DFT results

Q: What does r²SCAN+U shifted to the HSE06 gap give for Ba2MnTaO6 (Pnma)?
A: The na(589 nm) is 2.31, the b-axis refractive index at 589 nm is 2.27 and the n (E ∥ c, λ = 589 nm) is 2.27.

Task: estimate the r²SCAN shifted to the HSE06 gap result for CsCuGaF6 (Imma).
Answer: na(589 nm) 1.50, b-axis refractive index at 589 nm 1.45 and n (E ∥ c, λ = 589 nm) 1.46

Q: What does r²SCAN+U+rVV10 shifted to the HSE06 gap give for CdMn2Cl6 (P-31m)?
A: The RI at 589 nm (polarization ⊥ c) is 1.88 and the n (E ∥ c, λ = 589 nm) is 1.82.

Q: What does r²SCAN shifted to the HSE06 gap give for KBaOF (R3m)?
A: The RI at 589 nm (polarization ⊥ c) is 1.71 and the n (E ∥ c, λ = 589 nm) is 1.65.

Q: What does r²SCAN shifted to the HSE06 gap give for Cs3RbHg2Sn2 (Pm)?
A: The b-axis refractive index at 589 nm is 3.93, the principal refractive index at 589 nm (30° from a) is 2.62 and the principal index of refraction at λ = 589 nm with vibration direction 49° from c is 4.43.

Task: estimate the r²SCAN+rVV10 shifted to the HSE06 gap result for C12H10BrCuN6 (P-1).
Answer: principal refractive index at 589 nm (41° from a) 1.74, principal index of refraction at λ = 589 nm with vibration direction 42° from c 2.06 and refractive index n at 45° from [010] (λ = 589 nm) 2.30

Task: estimate the r²SCAN+rVV10 shifted to the HSE06 gap result for FrRbNaSb (P-3m1).
Answer: RI at 589 nm (polarization ⊥ c) 2.61 and n (E ∥ c, λ = 589 nm) 2.92

Q: What does r²SCAN shifted to the HSE06 gap + spin-orbit coupling give for Ag2Bi2O2SeS (P4mm)?
A: The RI at 589 nm (polarization ⊥ c) is 4.05 and the n (E ∥ c, λ = 589 nm) is 3.97.

Q: What does r²SCAN+U shifted to the HSE06 gap give for LiCoInF6 (P4_2nm)?
A: The RI at 589 nm (polarization ⊥ c) is 1.50 and the n (E ∥ c, λ = 589 nm) is 1.53.

Q: What does r²SCAN shifted to the HSE06 gap give for BaCr2H6 (Cmmm)?
A: The na(589 nm) is 3.37, the b-axis refractive index at 589 nm is 2.73 and the n (E ∥ c, λ = 589 nm) is 2.32.

Task: estimate the r²SCAN+rVV10 shifted to the HSE06 gap result for C5H10Cl3MoO2 (P-1).
Answer: principal refractive index at 589 nm (14° from a) 1.75, principal index of refraction at λ = 589 nm with vibration direction 20° from c 1.79 and refractive index n at 34° from [010] (λ = 589 nm) 1.85

Task: estimate the r²SCAN+rVV10 shifted to the HSE06 gap result for C12H18BrNO3 (P2_1).
Answer: principal index of refraction at λ = 589 nm with vibration direction 17° from c 1.63, b-axis refractive index at 589 nm 1.73 and principal refractive index at 589 nm (13° from a) 1.74

Task: estimate the r²SCAN+U shifted to the HSE06 gap result for KCeIn2Br6 (R3).
Answer: RI at 589 nm (polarization ⊥ c) 1.84 and n (E ∥ c, λ = 589 nm) 1.82

Q: What does r²SCAN+rVV10 shifted to the HSE06 gap give for BaSbSe2F (P-1)?
A: The principal index of refraction at λ = 589 nm with vibration direction 17° from c is 2.68, the b-axis refractive index at 589 nm is 2.95 and the principal refractive index at 589 nm (12° from a) is 3.30.

In experiments on Mn3O4 (hausmannite), the refractive index is 2.46 (at 671 nm, in the basal plane, Li light). In experiments on Mn3O4 (hausmannite, I41/amd), the refractive index is 2.15 (at 671 nm, along c).
Q: What does r²SCAN+U shifted to the HSE06 gap give for manganese(II,III) oxide (Mn3O4) (C2/m)?
A: The n (E ∥ c, λ = 589 nm) is 2.38, the b-axis refractive index at 589 nm is 2.42 and the index of refraction for 589 nm light polarized perpendicular to the bc-plane is 2.47.

Q: What does r²SCAN+rVV10 shifted to the HSE06 gap give for ordered MgTe0.5Se0.5 (R3m)?
A: The RI at 589 nm (polarization ⊥ c) is 2.31 and the n (E ∥ c, λ = 589 nm) is 2.32.